DFT (PBEsol) gives the (110) surface of Heusler TiCo2Sn in Fm-3m (8.5 Å film) a work function of 4.34 eV.
DFT (PBEsol) predicts that a (010) thin film of Nb5 Ni1 (approximately 13 Å thick, {110} in cubic notation, with titanium replacing the outermost niobium) has a work function of 4.51 eV.
r2SCAN+rVV10 gives the (110) surface plane of Al1 Rh1 Ru1 Ti1 in F-43m (6.4 Å thick) a work function of 4.57 eV.
DFT (r2SCAN) gives the (11-20) surface plane of Bi1 P1 Ti2 in P63/mmc (9.1 Å thick) a work function of 4.25 eV.
rVV10 gives a 2D slab of Pt1 Se6 Sn1 V1 in Cm (2-layer slab) (remark: doubtful) a work function of 5.60 eV.
vdW-DF-cx gives the (010) surface of Ca3Zn in Pnma (9.9 Å film) a work function of 1.40 eV.
DFT (PBEsol) gives the (001) surface plane of Ge1 Ti1 in Cmcm (16.5 Å thick) a work function of 3.98 eV.
DFT-LDA predicts that the (100) surface plane of N1 Y3 Zn1 in Cmcm (5.3 Å thick) has a work function of 2.12 eV.
DFT (PBEsol) predicts that the (100) surface of Zr4N5 in I4/m (14.4 Å film) has a work function of 2.47 eV.
DFT (r2SCAN) predicts that a (110) thin film of Ge4 Ir1 Pt1 (thickness of about 8 Å, with substitution of the outermost Ir by Co) has a work function of 4.84 eV.
DFT (r2SCAN) gives a (101) thin film of Fe1 Rh1 Ta4 (thickness of about 8 Å, with substitution of the outermost Fe by Co) a work function of 4.34 eV.
DFT (r2SCAN) gives the (001) surface plane of Se in Cmcm (11.3 Å thick) a work function of 4.78 eV. When Se (grey, P3121) is measured, the work function is 5.9 eV.